monoclinic TlCr$_5$S$_8$ (C2/m, no. 12), neutral Cr vacancy (site 3 of 3), 28-atom supercell, elemental reference states by r2SCAN (remark: not the ground state) -> formation energy 4.3 eV
monoclinic ordered Ga$_{0.25}$Al$_{0.75}$P$_{0.75}$As$_{0.25}$ (Pm, no. 6), neutral As vacancy, 32-atom supercell, elemental reference states by PBEsol -> formation energy 3.4 eV
monoclinic Fe$_5$Co$_3$Pt$_8$ (Pm, no. 6), neutral Pt vacancy (site 6 of 8), 32-atom supercell, elemental reference states by SOGGA11 (remark: doubtful: it includes the strain energy of another functional's geometry) -> formation energy 1.7 eV
trigonal TiSnS$_3$Se (P3m1, no. 156), neutral S vacancy (site 2 of 6), 36-atom supercell, elemental reference states by rev-vdW-DF2 -> formation energy 1.5 eV
monoclinic Ge$_{11}$Si (C2, no. 5), neutral Si vacancy, Si-rich limit, 48-atom supercell by SevenNet-l3i5 (machine-learned potential) -> formation energy 1.4 eV
cubic Y$_3$ScO (Pm-3m, no. 221), neutral Sc interstitial, 35-atom supercell, elemental reference states by r2SCAN -> formation energy 3.2 eV
Rh2Te (P31m), neutral Te vacancy (site 2 of 2), 27-atom cell, Rh-rich by rev-vdW-DF2 (remark: doubtful: it includes the strain energy of another functional's geometry) -> formation energy 0.8 eV
Pt4Sn (C2/c), neutral Pt-on-Sn antisite, 30-atom cell, Pt-rich by PET-OMAD-S (machine-learned potential) (remark: doubtful: it relaxed to a cell whose proportions differ from the given one's by over 8%) -> formation energy 0.8 eV
monoclinic In$_5$GaP$_2$Sb$_4$ (Cm, no. 8), neutral In vacancy (site 1 of 5), 24-atom supercell, elemental reference states by SevenNet-0 (machine-learned potential) -> formation energy 1.6 eV
Sc2Bi3SbTe9 (P1), neutral Bi vacancy (site 1 of 3), 30-atom cell, from the pure elements by rVV10 -> formation energy 1.8 eV
tetragonal CaPt$_2$ZnSi (P4/nmm, no. 129), neutral Si vacancy, 30-atom supercell, elemental reference states by GAM (remark: doubtful: it includes the strain energy of another functional's geometry) -> formation energy 1.4 eV
trigonal Pt$_2$PdF$_9$ (P321, no. 150), neutral Pt interstitial, 36-atom supercell, elemental reference states by SG4 (remark: doubtful: it includes the strain energy of another functional's geometry) -> formation energy 2.2 eV
NbWS3Se (P3m1), neutral Se vacancy (site 1 of 2), 48-atom cell, from the pure elements by r2SCAN+rVV10 (remark: doubtful: the cells may differ in a second way, such as a distortion that only some of them made, so their differences needn't come from the stated change) -> formation energy 3.3 eV
hexagonal Ti$_2$SnN (P6$_3$/mmc, no. 194), neutral N vacancy, 32-atom supercell, elemental reference states by PBEsol -> formation energy 4.3 eV
monoclinic Au$_4$In (C2/m, no. 12), neutral In vacancy, In-rich limit, 30-atom supercell by r2SCAN -> formation energy 1.1 eV
triclinic InGa$_4$BP$_6$ (P1, no. 1), neutral P vacancy (site 4 of 6), 24-atom supercell, elemental reference states by MACE-MPA-0 (machine-learned potential) -> formation energy 1.6 eV
trigonal PdNiAuIn$_2$ (P3m1, no. 156), neutral Ni-on-Pd antisite defect (next to 4 Au, 4 In and 3 Pd), 30-atom supercell, elemental reference states by r2SCAN+rVV10 -> formation energy 0.6 eV
rhombohedral ordered MoS$_{0.5}$SeTe$_{0.5}$ (R3m, no. 160), neutral S-on-Te antisite defect, 24-atom supercell, elemental reference states by r2SCAN+rVV10 -> formation energy -1.4 eV
trigonal HfTi$_2$C$_2$N (P3m1, no. 156), neutral N-on-C antisite defect (next to 6 Ti), 54-atom supercell, elemental reference states by r2SCAN -> formation energy -1.7 eV
trigonal ordered GeS$_{0.5}$Se$_{0.5}$ (P3m1, no. 156), neutral Ge vacancy (site 5 of 6), 48-atom supercell, elemental reference states by optPBE-vdW (remark: doubtful: it includes the strain energy of another functional's geometry) -> formation energy -0.2 eV
SnGe2Si5 (I-42m), neutral Si-on-Ge antisite, 32-atom cell, from the pure elements by MACE-MPA-0 (machine-learned potential) -> formation energy 0.0 eV
trigonal K$_3$TiNb$_2$O$_9$ (P-3m1, no. 164), neutral Nb-on-K antisite defect (site 2 of 2), 30-atom supercell, elemental reference states by MACE-MPA-0 (machine-learned potential) -> formation energy -1.8 eV
tetragonal CaPtAuAl$_2$ (P4/nmm, no. 129), neutral Ca vacancy, 30-atom supercell, elemental reference states by PET-OMAD-S (machine-learned potential) -> formation energy 3.1 eV
trigonal Y$_3$Ni$_2$AuIn$_3$ (P31m, no. 157), neutral interstitial O, 27-atom supercell, elemental reference states by HSE06 (remark: doubtful: it includes the strain energy of another functional's geometry) -> formation energy -4.0 eV